DFT results

[HSE06 hybrid DFT] sapphire (aluminium oxide), La–La complex (La_Al–La_Al), in its lowest form at each charge (remark: the supercell may bias an open shell's anisotropy; not checked against measurements): lowest principal value of the elastic dipole tensor for q = +1, E_F = E_VBM (positive = expansive) = 43.3 eV, intermediate principal double-force moment of the defect (elastic dipole, positive = expansive), charge +1, Fermi level at the top of the valence band = 59.7 eV, elastic dipole tensor, max. principal value (q = +1, E_F at VBM, > 0 for expansion) = 67.5 eV
[ωB97M-V/SMD//B3LYP-D4] aqueous oxidation of the Si-P bond of SiH2(OH)-PH2 (a cluster model of phosphorus-doped silicon) by H2O2 with NH3, 3 further explicit waters, etchant at 1 mol/L, its parts already together, multistep oxidation (remark: this method missed its lab check; the change with temperature is unreliable): effective activation Gibbs energy at 80 °C (maximum rise above the lowest preceding minimum, reactants included) = 65.4 kJ/mol, base-10 logarithm of the per-bond Eyring rate in s⁻¹ at 80 °C and a pre-associated etchant concentration of 1 mol L⁻¹ = 3.2
[HSE06 on r2SCAN+rVV10 geometries] antipolar orthorhombic (Pbca) Hf0.5Zr0.5O2 with Mg on 6.25% of the cation sites and W on 6.25% of the cation sites, stress-free, one quasi-random Hf14Zr14Mg2W2O64 cell (remark: not checked against measurements): relative energy with respect to the ferroelectric Pca2_1 phase = -2.8 meV per formula unit
[r2SCAN+rVV10] shorted Hf₀.₅Zr₀.₅O₂-based FeCAP (Pca21 phase, (111) orientation) with Rh(111) electrodes, 6 cation planes thick, ordered alloy, fcc Rh strained to fit the film, abrupt single-domain model, polarization counted from cubic fluorite, with 1 O removed for each outermost cation at its top interface, polarized toward the top interface (remark: not checked against measurements): top-interface n-type SBH change from its stoichiometric value = -0.81 eV
[PBEsol on HSE06 geometries] monoclinic hafnium dioxide, N–Ca complex (N_O–Ca_Hf), charge +1, spin 1, on the O site with 3 Hf at a mean 2.08 Å, about C1 symmetry, nucleus: O with 3 Hf at 2.07 to 2.12 Å, 2.55 Å from the atom with the most spin: isotropic hyperfine parameter a for ¹⁷O = -7.79 MHz, ¹⁷O anisotropic hfi parameter (A∥ − a)/2 = -6.28 MHz, ¹⁷O nuclear quadrupole coupling e²Qq/h = -0.86 MHz, Voronoi atomic spin population ρ = 0.078 electrons
[r2SCAN+rVV10] a free-standing (0001) film of 4 cation layers cut from hexagonal (P-3m1) La2O3, indexed on a 3.9 × 3.9 × 6.1 Å cell, 2×2 cell, with 5 HF taken up on each face per 53 Å² cell (remark: not checked against measurements; the film left that phase as it relaxed, and what it became depends on the search; the phase may yet survive in DFT): interlayer spacing between cation layers 1 and 2 (numbered from the surface, averaged over both faces) = 3.649 angstrom, interlayer spacing between cation layers 2 and 3 (numbered from the surface, averaged over both faces) = 3.136 angstrom
[r2SCAN meta-GGA] InAs in F-43m, under a constant hydrostatic pressure of 8 GPa, in tension along [100], other stresses relaxed, stress and strain counted from the hydrostatic state: enthalpy per atom at 1% tensile strain relative to zero strain = 0.4 meV/atom, enthalpy per atom at 2.5% tensile strain relative to zero strain = 2.4 meV/atom, enthalpy per atom at 5% tensile strain relative to zero strain = 10.2 meV/atom, enthalpy per atom at 7.5% tensile strain relative to zero strain = 23.9 meV/atom, enthalpy per atom at 10% tensile strain relative to zero strain = 44.0 meV/atom, enthalpy per atom at 12.5% tensile strain relative to zero strain = 70.6 meV/atom
[r2SCAN on HSE06 geometries] wurtzite GaN in P63mc, Pd on Ga's site, charge +1, spin 1, about C3v symmetry, nucleus: Ga with 4 N at 1.93 to 1.98 Å, 3.18 Å from the atom with the most spin, mean of 3 alike (remark: the isotropic part lacks core polarization; in a test radical the isotropic part was over 25% off the all-electron value): isotropic hf interaction constant a of ⁶⁹Ga = -18.8 MHz, ⁶⁹Ga anisotropic hyperfine parameter b (A∥ = a + 2b) = 0.58 MHz
[r2SCAN on HSE06 geometries] ZB indium monophosphide, Si replacing P (Si_P), charge 0, spin 1/2, about Cs symmetry, nucleus: In with 4 P at 2.56 to 2.57 Å, 6.47 Å from the atom with the most spin, mean of 2 alike (remark: sensitive to the k-mesh; the isotropic part lacks core polarization; in a test radical the isotropic part was over 25% off the all-electron value): ¹¹⁵In isotropic hyperfine constant = -19.9 MHz, ¹¹⁵In anisotropic HF coupling A_aniso (A∥ = A_iso + 2A_aniso) = 6.25 MHz
[r2SCAN meta-GGA] fluorite CoSi₂ Σ5 (310)[001] symmetric tilt grain boundary with Ru replacing Si, 1.12 solute atoms per nm² (remark: a lower structure may exist): minimum Ru-Si internuclear distance = 2.32 angstrom, minimum Ru-Co internuclear distance = 2.65 angstrom, ruthenium solute charge by Bader partitioning = -0.84 e, grain boundary expansion relative to the clean boundary, measured along the boundary normal = -0.05 angstrom
[r2SCAN+rVV10] N-covered Ru(101̄0) at a coverage of 17.4 N atoms/nm², starting from the clean surface, 0.92 nm² cell (remark: a rebuilt layer, which a real surface needn't reach; from a provisional projection; r2SCAN+rVV10's magnetism here may be an artefact): avg. ICOHP(Ru–Ru) of intact backbonds before modification (lifted surface Ru bound to 3 added N) = -1.68 eV, bond-averaged ICOHP of the back bonds to Ru left intact by the modification (modified surface, outwardly displaced surface Ru bound to 3 added N) = -0.83 eV
[r2SCAN meta-GGA] Ti migration along the Σ5 (210)[001] symmetric tilt grain boundary in fcc Cu (remark: this method missed its lab check): activation energy for diffusion along [001] (including any defect formation energy) = 1.03 eV, activation energy for diffusion along [12̄0] (including any defect formation energy) = 1.55 eV
[rev-vdW-DF2] amorphous InGaZnO₄ with 6.9 OH/nm², band of the Ga-O stretch of O bonded to Ga and Si (one mode per cell) at the reacting site after the step O-SiH3* + H2O → O-SiH2(OH)* + H2 (earlier: SiH3(NiPr2) binds at O-H and loses NiPr2 as HNiPr2), 1.2 nm² cell (remark: not checked against measurements; one small patch, and a learned potential made the glass; the product may have lower forms): per-cell infrared absorption intensity for light polarized normal to the surface = 4.3 km/mol
[LAK on r2SCAN geometries] amorphous Ga-Zn mixed oxide with a molar Ga-to-Zn ratio of 1:1, Zn atom (bonded to 4 O; 3.78 Å from the defect) at an O vacancy (charge +2; the missing O was bonded to 2 Ga and 1 Zn; nearest metals Ga at 3.0 Å, Zn at 3.0 Å, Ga at 3.0 Å, Ga at 3.0 Å and Ga at 3.7 Å) (remark: such values missed their lab check; a learned potential made the glass; includes a lasting rearrangement of the glass): ⁶⁷Zn quadrupolar coupling constant C_Q = 13.9 MHz
[r2SCAN ΔSCF on r2SCAN+rVV10 geometries] hydroxyl-covered monoclinic ZrO₂(1̄11) with a bridging OH density of 4.5 × 10¹⁴ cm⁻², Ti atom (in Cl3Ti; bonded to 3 Cl, and to 2 O of the surface) of the adsorbed product of the step O-H* + TiCl4 → O-TiCl3* + HCl, coverage 0.75 per nm² (remark: not checked against measurements; the product may have lower forms; less sure, as electrons probably drifted into a level that the hole pulls down; less sure for a transition metal in a compound): Ti 2p3/2 binding energy shift relative to Ti bonded to 4 Cl in gas-phase TiCl₄ = -2.86 eV, Ti 2p3/2 BE shift due to final-state effects, referenced to Ti with 4 bonded Cl neighbors in TiCl₄ vapor = -1.20 eV
[HSE06 on r2SCAN geometries] amorphous In-Zn oxide (In:Zn = 1:2), O atom (of those within 4 Å) whose 1s level changes most at an O vacancy (charge +2) (remark: such values missed their lab check; a learned potential made the glass; some sites aren't minima in HSE06; some sites include a lasting rearrangement of the glass): unsigned ¹⁷O QCC (C_Q), avg. of 31 sites = 3.29 MHz, minimum magnitude of the ¹⁷O quadrupolar coupling constant C_Q over 31 sites = 1.35 MHz, maximum magnitude of the ¹⁷O quadrupolar coupling constant C_Q over 31 sites = 5.85 MHz, 1σ scatter of absolute ¹⁷O C_Q values over 31 sites = 1.21 MHz, absolute value of C_Q(¹⁷O), averaged over the 3 sites with 2 In + 1 Zn coordination = 4.16 MHz, absolute value of C_Q(¹⁷O), averaged over the 8 sites with 2 In + 2 Zn coordination = 3.00 MHz
[r2SCAN on HSE06 geometries] monoclinic gallia, Li–Ca complex (Li_Ga–Ca_Ga), charge 0, spin 1/2, on the Ga site with 4 O at a mean 1.84 Å and the Ga site with 6 O at a mean 2.00 Å, about C1 symmetry, nucleus: O with 1 O at 1.31 Å, 1 Ga at 2.18 Å and 1 Ca at 2.43 Å, with the most spin (remark: in a test radical the isotropic part was over 25% off the all-electron value): isotropic hyperfine parameter a for ¹⁷O = -73.4 MHz, ¹⁷O anisotropic hfi parameter (A∥ − a)/2 = -89.9 MHz
[RPBE on r2SCAN geometries] amorphous Ti₄₂Si₈N₅₀ with one Ti atom replaced by Nb, mean over sites (remark: not checked against measurements; a learned potential made the glass; sites were chosen for an easy hop of the host's atom): impurity–vacancy binding energy with a neighboring V_Ti (positive values mean attraction) = 0.04 eV, vacancy-mediated migration barrier into an adjacent Ti vacancy = 1.20 eV
[harmonic transition-state theory on RPBE//rev-vdW-DF2] reaction Ir(CH2CHCH2)(CH2CCH2)* → Ir(CH2CHCH2)* + CH2CCH2* on Si-terminated IrSi(011) (axes b < a < c) precovered with 15.3 Si per nm², 1.57 nm² cell (remark: the surface itself rearranges; the saddle has no imaginary mode on a rigid slab; the layer is metastable; the saddle is mainly another motion than the bond's breaking): log10(k_1/s⁻¹), forward step, T = 200 °C = 4.7, log10(k_1/s⁻¹), forward step, T = 300 °C = 6.1, log10(k_1/s⁻¹), forward step, T = 400 °C = 7.1
[PBEsol on r2SCAN geometries] monoclinic ZrO2(010) between TiN(001) electrodes with 5.5 more O per nm², interstitial O (4.3 Å into the monoclinic ZrO2(010) from the electrode's outer plane; nearest its centre are O at 0.0 Å, Zr at 2.1 Å and Zr at 2.1 Å) in a stack (remark: atoms' shifts narrowly missed their lab check; one small model of the interface; includes a wider rearrangement of the stack): initial-state O 1s core-level shift (CLS) in binding energy due to the defect for a single atom at 3.5 Å from its centre (higher in value of 2 inequivalent sites there) = -0.08 eV
[r2SCAN meta-GGA] cubic AlN (aluminium nitride) in F4̄3m, in shear on (111) along [-1-12], other stresses relaxed: effective elastic constant of the slowest sound wave at shear strain γ = 14% = 16.3 GPa, effective elastic constant of the slowest sound wave at shear strain γ = 17.5% = 3.6 GPa
[RPBE on r2SCAN geometries] hexagonal Hf (hafnium metal) in P6₃/mmc, Cr in an interstitial position (Crᵢ) (remark: not checked against measurements): dissolution energy of Cr, referenced to bulk Cr = 2.72 eV
[r2SCAN+rVV10] hydroxylated (101) face of α-cristobalite SiO₂ with 4.9 OH nm⁻² present as single silanols, band of the antisymmetric C-H stretch of CH3 bonded to C (one mode per cell) at the reacting site after the step Hf-O-H* + ZnEt2 → Hf-O-ZnEt* + C2H6 (earlier: HfCl4 binds at O-H and loses Cl as HCl, then H2O replaces the grafted group's Cl with OH, releasing HCl (three times)), 1.6 nm² cell (remark: the product may have lower forms): average bond length for the stretching mode = 1.094 angstrom, axial component of the bond's Cartesian interatomic force constant = 29.7 eV/Å²
[rev-vdW-DF2] SiH₄ adsorbed on the O-precovered (14.5 nm⁻²), Si-terminated (112) surface of tetragonal WSi₂, 1.24 nm² cell (remark: the surface itself rearranges; the layer has a lower arrangement that the search missed; may include a further rebuilding of the surface): minimum bond length from adsorbed-species hydrogen to surface silicon = 1.86 angstrom, d_max(Si-H) within the adsorbate = 1.53 angstrom
[r2SCAN+rVV10] SnF₄ (001), ligand transfer F* + Sn(acac)2 → acac* + SnF(acac), which hands acac to a top Sn atom (originally bonded to 6 F), 1.65 nm² cell (remark: this method missed its lab check on barriers; a higher saddle may lie on the way; the saddle covers only a later part of the step): forward activation energy, relative to the initial state (IS) = 0.17 eV, E_TS − E_separated reactants = -1.59 eV, max_(i<j) (E_j − E_i) along the reaction path, including desorption = 0.93 eV
[GGA-PBEsol] TiAl in P4/mmm, L10 structure, in shear on (111) along [1-10], other stresses relaxed (remark: not checked against measurements): engineering shear strain at peak shear stress = 21 %
[PBE0-D3(BJ)/SMD//B3LYP-D4] Si(SiH₃)F₂-H + HF₂⁻ + NH₄⁺ (aq), Si-H bond cleavage (Si cluster), 3 further explicit waters, etchant at 1 mol/L, its parts already together, associative path (remark: this method missed its lab check): effective activation Gibbs energy at 25 °C (maximum rise above the lowest preceding minimum, reactants included) = 40.0 kJ/mol, base-10 logarithm of the per-bond Eyring rate in s⁻¹ at 25 °C and a pre-associated etchant concentration of 1 mol L⁻¹ = 5.8
[rev-vdW-DF2 on r2SCAN+rVV10 geometries] CH₂-bridged OSG (SiCOH) with CH₂ at 25% of the bridging sites (modeled as Si₃₂C₁₆O₄₈H₃₂), reaction Si-C + CH3OH → Si-OCH3 + H-C of one molecule with one Si-C bond, at one 1.88 Å bond picked as typical, with the attacked Si bonded to 2 O and 2 C, and the leaving C to 2 H and 2 Si at angles of 107°, 108° and 118° to the bond (remark: the same calculation in r2SCAN+rVV10 missed its lab check on reaction energies; the glass is a bond-switching model): overall reaction energy from the free gas molecule and guest-free glass to the product (negative if downhill) = -0.37 eV
[optB86b-vdW] PtSSe on PtSe₂ with the Se plane at the interface (Se-Pt-S upward), AbC AbC stacking, sites lettered from the bottom, anions in capitals, strained to a common lattice (remark: not checked against measurements): electrostatic potential difference (vacuum above minus vacuum below) = -688.4 mV, interlayer shear mode (SM) frequency for rigid layers = 23.5 cm^-1, ω_LBM (rigid layers) = 23.6 cm^-1
[r2SCAN-D4/SMD//B3LYP-D4] aqueous cleavage of the Si-H bond of SiH2(CH3)-H (a cluster model of hydrogen-rich SiC or SiCO) by water, 3 further explicit waters, in pure water, direct path with no adduct (remark: this method missed its lab check): effective activation Gibbs energy at 25 °C (maximum rise above the lowest preceding minimum, reactants included) = 118.4 kJ/mol, log10 of the Eyring rate constant per bond (s⁻¹) in pure water at 25 °C = -7.9
[r2SCAN meta-GGA] interstitial Y impurity in a-Si:H with hydrogen concentration of 10 at.%, charge +1, mean over cells (remark: a learned potential made the glass): net magnetic moment (spin) before the hop = 0.0 μ_B, first-neighbor distance of Y at the starting point of the migration path = 2.59 angstrom, deformation energy of the glass, initial site of the hop = 0.87 eV
[TASK] near-interface V_O–H defect in the o-Hf₀.₅Zr₀.₅O₂(100)/a-SiO₂ stack, 3.0 Å into the orthorhombic Hf0.5Zr0.5O2 from interface 1 (remark: one site in one model; shallow levels aren't counted; the passivant doesn't stay bonded at the defect; a nearby site is lower; a lower state of another sort isn't counted; includes a wider rearrangement of the stack; its depth differs with its charge): favored charge state at E_F = E_V of orthorhombic Hf₀.₅Zr₀.₅O₂ = 3 e, q_stable at E_F = E_CBM of orthorhombic Hf₀.₅Zr₀.₅O₂ = -1 e